Computed values

Q: What does HSE06+D3(BJ) give for ThSe2Cl2 (C2/m) (ε_biax = +1.5% in the (001) plane)?
A: The V/N is 28.5 Å3/atom.

Task: estimate the PBEsol+D3 result for AgAlB4 (Immm).
Answer: V/N 9.2 Å3/atom

Q: What does PBEsol give for HfTi2AlB (P4/mmm)?
A: The V/N is 16.2 Å3/atom.

Task: estimate the MACE-MPA-0 (machine-learned potential) result for BaCa2Ag (P4/mmm).
Answer: V/N 38.2 Å3/atom

Task: estimate the rVV10 result for Tl3TeCl (C2/m).
Answer: V/N 35.7 Å3/atom

Q: What does PBEsol give for TiRuCu2 (P4/mmm)?
A: The V/N is 12.7 Å3/atom.

Q: What does SevenNet-l3i5 (machine-learned potential) give for Ta4Mo3 (P6/mmm)?
A: The V/N is 17.7 Å3/atom.

Task: estimate the SCAN+rVV10 result for TiAs2O6Br2 (P-3).
Answer: V/N 16.6 Å3/atom

Q: What does BEEF-vdW give for VNb3C2N2 (P3m1)?
A: The V/N is 10.8 Å3/atom.

Task: estimate the HSE06 result for Ba6Sr2CaZn3 (Cmm2).
Answer: V/N 47.1 Å3/atom

Q: What does Stillinger-Weber (force field) give for Cd7S4TeSe2 (Cm)?
A: The V/N is 26.8 Å3/atom.

Q: What does EAM (force field) give for ZrAu2Al (Fm-3m)?
A: The V/N is 19.4 Å3/atom.

Task: estimate the PBEsol result for La3Cd2Sn2 (Immm).
Answer: V/N 29.5 Å3/atom

Q: What does rVV10 give for LiHgI3 (C2/m)?
A: The V/N is 36.7 Å3/atom.

Q: What does HSE12s give for RhAsSe (P2_13) (pressure: 10 GPa)?
A: The V/N is 16.4 Å3/atom.

Q: What does vdW-DF2 give for NiSiP2 (C2)?
A: The V/N is 18.2 Å3/atom.